Computed values

When the reaction chd* → cyclo[CH2CHCHCHCHCH]* + H* on Rh(111) precovered with 3.0 CH2CHCH2 per nm² (1.01 nm² cell, chd: 1,3-cyclohexadiene) is calculated with RPBE//rev-vdW-DF2 (remark: the layer rearranges into a higher form than its reference, and a lower one may exist; the barrier may be too high, as the path starts above the reactants' lowest state; the reactant is unbound in this method, so this means little), the activation barrier from the adsorbed reactant is 0.53 eV.
When the reaction Ru(cymene)(tmm)* → Ru(cymene)* + tmm* on Ru(0001) precovered with 7.5 CO per nm² (1.59 nm² cell, cymene: p-cymene, tmm: trimethylenemethane) is calculated with RPBE//rev-vdW-DF2 (remark: the path may rise further; only an estimate, as no saddle converged; the reactant is unbound in this method, so this means little), the activation barrier from the adsorbed reactant is 1.86 eV.
We ran r²SCAN+rVV10//rev-vdW-DF2 on CCH₂CHCCCHCHC(ads) → CCH₂CHCC(ads) + CHCHC(ads) on Ir(100) (remark: the same calculation in rev-vdW-DF2 missed its lab check) and found that its activation barrier from the adsorbed reactant is 1.87 eV.